First-principles data

compound & symmetry & method & remark & magnetic moment [μ_B/atom] \\
\hline
tetragonal KMgNa2P & P4/nmm, No. 129 & r2SCAN+rVV10 & - & 0.00 \\
orthorhombic SZr2 & Pnnm, No. 58 & r2SCAN+rVV10 & - & 0.00 \\
CsRb2VO4 & I-42m & r2SCAN meta-GGA & - & 0.00 \\
orthorhombic GaHY & Cmcm, No. 63 & r2SCAN meta-GGA & - & 0.00 \\
monoclinic DyNbO6Sr2 & P2_1/c, No. 14 & r2SCAN meta-GGA & 4f moments left out & 0.00 \\
cubic AgNb6Pt & Pm-3, No. 200 & DFT (PBE) & - & 0.00 \\
TaO2Br & Cmcm & r2SCAN+rVV10 & - & 0.00 \\
monoclinic Cl2F2GePb & Cm, No. 8 & r2SCAN meta-GGA & - & 0.00 \\
monoclinic S4Sc2Zr & C2/m, No. 12 & r2SCAN meta-GGA & - & 0.00 \\
monoclinic strontium selenite & P2_1/m, No. 11 & r2SCAN+rVV10 & - & 0.00 \\
orthorhombic AuCaZn & Pnma, No. 62 & r2SCAN+rVV10 & - & 0.00 \\
monoclinic Ba2GaGeN & P2_1/m, No. 11 & r2SCAN+rVV10 & - & 0.00 \\
hexagonal AgSnTm & P-62m, No. 189 & r2SCAN meta-GGA & 4f moments left out & 0.00 \\
monoclinic BaLu2S4 & P2/m, No. 10 & r2SCAN meta-GGA & - & 0.00 \\
cubic Cl6Cs2LiSb & Fm-3m, No. 225 & r2SCAN+rVV10 & - & 0.00 \\
rhombohedral Ge3MgTe4 & R3m, No. 160 & r2SCAN+rVV10 & - & 0.00 \\